{"compound": "tetragonal WSi2", "space_group": "I4/mmm", "method": "WC", "density of states within about 0.2 eV of the Fermi energy [states/eV per atom]": 0.084}
{"compound": "AlB2-type niobium diboride", "system": "(11-20) face, 6.2 Å film", "method": "PBEsol", "remark": "doubtful", "density of states within about 0.2 eV of the Fermi energy [states/eV per atom]": 0.214}
{"compound": "beta-cobalt", "system": "(110) face, 3.7 Å film", "method": "PBEsol", "density of states within about 0.2 eV of the Fermi energy [states/eV per atom]": 1.529, "spin polarisation of the electronic states near the Fermi level [%]": -80.18, "largest atomic spin magnetic moment [μ_B]": 1.863}
{"compound": "Mo", "space_group": "Im-3m", "system": "(110) surface, 4.4 Å film", "method": "PBE", "density of states within about 0.2 eV of the Fermi energy [states/eV per atom]": 0.976}
{"compound": "Zr3TiN2", "space_group": "Amm2", "system": "(010) surface, 7.7 Å film", "method": "PBEsol", "density of states within about 0.2 eV of the Fermi energy [states/eV per atom]": 0.907}
{"compound": "zirconium ditelluride", "space_group": "#164", "system": "two-dimensional (2D) nanosheet, 1 layer", "method": "PBE+D3(BJ)", "density of states within about 0.2 eV of the Fermi energy [states/eV per atom]": 0.339}
{"compound": "CrB-type CaSi", "space_group": "Cmcm", "method": "r²SCAN", "density of states within about 0.2 eV of the Fermi energy [states/eV per atom]": 0.381, "average v_F [10⁵ m/s]": 3.986}
{"compound": "rock salt tin carbide", "system": "(001) face, 7.1 Å film", "method": "PBE", "remark": "doubtful", "density of states within about 0.2 eV of the Fermi energy [states/eV per atom]": 0.497}
{"compound": "palladium", "space_group": "#225", "system": "(111) face, 9.1 Å film", "method": "PBE", "density of states within about 0.2 eV of the Fermi energy [states/eV per atom]": 2.344}
{"compound": "hafnium nitride", "space_group": "#194", "system": "(10-10) face, 5.4 Å film", "method": "PBE", "remark": "doubtful", "density of states within about 0.2 eV of the Fermi energy [states/eV per atom]": 0.317}
{"compound": "L10 NiPt", "space_group": "#123", "system": "(110) face, 17.1 Å film", "method": "rev-vdW-DF2", "density of states within about 0.2 eV of the Fermi energy [states/eV per atom]": 1.619, "spin polarisation of the electronic states near the Fermi level [%]": -36.73, "largest atomic spin magnetic moment [μ_B]": 0.725}
{"compound": "Hf2ZrWC4", "space_group": "#12", "system": "(010) face, 6.4 Å film", "method": "r²SCAN", "density of states within about 0.2 eV of the Fermi energy [states/eV per atom]": 0.388}
{"compound": "YRu2Si2", "space_group": "I4/mmm", "system": "(100) surface, 4.1 Å film", "method": "PBEsol", "density of states within about 0.2 eV of the Fermi energy [states/eV per atom]": 0.904}
{"compound": "RuIrSi4", "space_group": "R-3m", "system": "(11-20) surface, 3.8 Å film", "method": "LDA", "density of states within about 0.2 eV of the Fermi energy [states/eV per atom]": 0.418}
{"compound": "marcasite-type nickel diantimonide", "system": "(010) face, 12.7 Å film", "method": "PBE", "density of states within about 0.2 eV of the Fermi energy [states/eV per atom]": 0.550}
{"compound": "NbWS2Se2", "space_group": "#8", "system": "two-dimensional (2D) nanosheet, 1 layer", "method": "PBE+D3(BJ)", "density of states within about 0.2 eV of the Fermi energy [states/eV per atom]": 0.636}
{"compound": "MnCoPdNi", "space_group": "#25", "system": "(110) face, 8.5 Å film", "method": "PBEsol", "density of states within about 0.2 eV of the Fermi energy [states/eV per atom]": 0.965, "spin polarisation of the electronic states near the Fermi level [%]": -51.07, "largest atomic spin magnetic moment [μ_B]": 3.605}
{"compound": "fct iron platinum", "system": "(110) face, 9.5 Å film", "method": "PBE", "density of states within about 0.2 eV of the Fermi energy [states/eV per atom]": 0.828, "largest atomic spin magnetic moment [μ_B]": 3.287}
{"compound": "TaWSi4", "system": "(010) film, about 8 Å thick ({001} on the underlying tetragonal axes)", "method": "LDA", "remark": "doubtful", "density of states within about 0.2 eV of the Fermi energy [states/eV per atom]": 0.387}
{"compound": "CoCu", "space_group": "P-6m2", "system": "(11-20) surface, 6.2 Å film", "method": "PBEsol", "density of states within about 0.2 eV of the Fermi energy [states/eV per atom]": 1.153, "spin polarisation of the electronic states near the Fermi level [%]": -74.71, "largest atomic spin magnetic moment [μ_B]": 1.903}
{"compound": "PdNiGe2", "space_group": "P21/m", "system": "(010) surface, 5.3 Å film", "method": "PBE", "density of states within about 0.2 eV of the Fermi energy [states/eV per atom]": 0.457}
{"compound": "silver", "space_group": "#166", "system": "(11-20) face, 5.7 Å film", "method": "PBEsol", "density of states within about 0.2 eV of the Fermi energy [states/eV per atom]": 0.368}
{"compound": "PtAu2Cu9", "space_group": "#164", "system": "(0001) face, 6.4 Å film", "method": "PBE", "remark": "doubtful", "density of states within about 0.2 eV of the Fermi energy [states/eV per atom]": 0.456}
{"compound": "FeNiB2", "space_group": "#31", "method": "revPBE", "remark": "doubtful", "density of states within about 0.2 eV of the Fermi energy [states/eV per atom]": 0.274}
{"compound": "corundum-type Ti2O3", "space_group": "R-3c", "system": "(0001) surface, 9.3 Å film", "method": "PBE", "density of states within about 0.2 eV of the Fermi energy [states/eV per atom]": 1.048}
{"compound": "germanium-IV", "method": "PBE", "density of states within about 0.2 eV of the Fermi energy [states/eV per atom]": 0.197}
{"compound": "PdTa2S4Se2", "space_group": "C2/m", "system": "sheet, 1 layer", "method": "PBE+D3(BJ)", "remark": "doubtful: the average over energy may be far from the value at the Fermi level itself, and can even change the other way", "density of states within about 0.2 eV of the Fermi energy [states/eV per atom]": 0.137}
{"compound": "2H-tantalum disulfide", "system": "two-dimensional (2D) nanosheet, 4 layers", "method": "PBE+D3(BJ)", "density of states within about 0.2 eV of the Fermi energy [states/eV per atom]": 0.734}
{"compound": "LiCd", "system": "(111) thin film, about 8 Å thick, with Zn for the outermost Cd", "method": "PBE", "density of states within about 0.2 eV of the Fermi energy [states/eV per atom]": 0.470}
{"compound": "CuAl4", "space_group": "#12", "method": "r²SCAN", "density of states within about 0.2 eV of the Fermi energy [states/eV per atom]": 0.337}
{"compound": "Cu3Ni", "system": "(111) thin film, about 8 Å thick, with Ag for the outermost Cu", "method": "PBEsol", "remark": "doubtful", "density of states within about 0.2 eV of the Fermi energy [states/eV per atom]": 0.384}
{"compound": "HfZr", "space_group": "P-6m2", "method": "PBE", "density of states within about 0.2 eV of the Fermi energy [states/eV per atom]": 0.906, "average v_F [10⁵ m/s]": 3.164}